Simulation summary

| crystal | space group | method | bulk modulus [GPa] |
|---|---|---|---|
| GaLi₄NbS₈Zn₂ | P-42m, No. 111 | r2SCAN | 40 |
| Be₄Li₅Mo₈N₃₂Si₁₂ | C2/m, No. 12 | r2SCAN+rVV10 | 146 |
| Ba₃NiP₂ | Pnma, No. 62 | r2SCAN+rVV10 | 39 |
| Al₄AuCu₅Ga₂O₁₂ | P2/m, No. 10 | r2SCAN | 184 |
| AgTe₂Y | P3m1, No. 156 | r2SCAN+rVV10 | 49 |
| Bi₃Cl₄MoNbO₈ | P2₁/m, No. 11 | r2SCAN+rVV10 | 50 |
| K₂O₇Sn₃ | Pnma, No. 62 | r2SCAN | 96 |
| AlScSiTe | P-3m1, No. 164 | r2SCAN+rVV10 | 42 |
| O₇P₂V | I2₁2₁2₁, No. 24 | r2SCAN | 50 |
| Cd₂Cl₂GeI₄ | P-3m1, No. 164 | r2SCAN+rVV10 | 20 |
| 2H-tantalum(IV) sulfide | - | r2SCAN+rVV10 | 54 |
| BaGeRu₂Sc₃ | P4/nmm, No. 129 | r2SCAN | 60 |
| CaLiMnO₁₂P₃V₂ | Cc, No. 9 | r2SCAN+U | 109 |
| Lu2Hf2N | P-3m1 | r2SCAN | 92 |
| CaGaO₆SrTa | Pc, No. 7 | r2SCAN | 181 |
| OsAl2 | P6222 | r2SCAN | 206 |
| BeGeHf₂Nb₃Si₂ | Pnma, No. 62 | PBEsol | 178 |
| Pd₂Rb | Cmcm, No. 63 | r2SCAN | 57 |
| Er₂Si₄Ta₂Ti | Pnma, No. 62 | r2SCAN | 146 |
| Co₂MnN₃ | I-4m2, No. 119 | r2SCAN | 167 |
| CuLi₂₄P₄Zn₇ | P3m1, No. 156 | r2SCAN | 42 |
| CaHgF4 | P4/mmm | r2SCAN+rVV10 | 101 |
| HfHgSe₂ | P-3m1, No. 164 | r2SCAN+rVV10 | 26 |
| CdCuGeLiS₄ | Pc, No. 7 | r2SCAN | 55 |